Q: What does HISS give for a Ge2O≡Si• center near the interface of HfO₂/SiO₂ with Si₀.₇₅Ge₀.₂₅(001) coherently strained to Si (0.4 Å into the Si0.75Ge0.25 from interface 4, the lower (001) face of Si0.75Ge0.25 against SiO2, total charge 0, reaction: Si-H + H2S → Si-SH + H2) (remark: one path at one site in one model; more than one step, with one saddle converged; not checked against measurements)?
A: The energy of the transition state relative to the neutral passivated site alone and H2S in the gas is 1.40 eV.

Task: estimate the HSE result for an Y_Al-Mg_Al pair in α-aluminium oxide (charge +2, spin 3/2, about C1 symmetry, nucleus: O with 3 Al at 1.87 to 2.02 Å, 4.75 Å from the atom with the most spin).
Answer: net p spin on the atom (in its PAW sphere) 0.562 electrons

Task: estimate the r²SCAN result for Zn migration by the interstitial mechanism in RuSi (Pm-3m).
Answer: magnetic moment of Zn (in the lowest state) 0 μB, relaxation volume (in the lowest state) 25.0 Å³, shortest Zn-Ru distance (in the lowest state) 2.61 Å and shortest Zn-Si distance (in the lowest state) 2.66 Å

Q: What does r²SCAN+rVV10 give for a 3-atom Zn cluster on bare β-Si3N4(0001) (unreacted with the surface) (remark: this method missed its lab check; the surface is metastable, as it has a lower form)?
A: The energy of the heaped or upright form less the flat-lying form is 2.26 eV.

Task: estimate the r²SCAN with HSE06 band edges result for the point defect Au_Al in luzonite Ga₃AlAs₄ (P4̄3m, cubic) (atomically ordered alloy).
Answer: zero phonon line (hole capture at charge -2) 0.87 eV, relaxation energy (hole capture at charge -2) 0.14 eV, mean phonon energy (hole capture at charge -2) 19 meV, lower bound on the Huang Rhys factor (hole capture at charge -2) 7.2, classical barrier to nonradiative capture (hole capture at charge -2) 0.95 eV and emission width at 300 K (hole capture at charge -2) 0.20 eV

Task: estimate the r²SCAN result for a V_Sc-Oᵢ pair in cubic scandium trialuminide (Pm3̄m, cubic).
Answer: relaxation volume (216-site supercell) 3.2 Å³, distance from the defect atom to the nearest Al atom 1.79 Å, distance from the O defect atom to the center of the vacant site 1.84 Å and Bader charge of the O defect atom -1.86 e

Q: What does PBEsol ΔSCF on r²SCAN geometries give for the point defect S_Sb in gallium(III) antimonide (charge +1, atom: Ga with 1 S at 2.54 Å and 3 Sb at 2.67 Å, 2.5 Å from the defect) (remark: such values missed their lab check, which had only other elements; one k-point can split like atoms by about 0.3 eV)?
A: The core-level Ga 2p binding-energy shift (relative to the perfect crystal) is 0.52 eV.

Q: What does r²SCAN+rVV10 give for the reaction BCl3 → BCl2* + Cl* (dissociative adsorption) on bare monoclinic HfO₂(1̄11) (A_cell = 1.31 nm²) (remark: this method missed its lab check on barriers)?
A: The activation barrier (from the adsorbed state) is 0.17 eV, the transition-state energy (relative to the separated reactants) is -2.78 eV and the reverse barrier is 0.09 eV.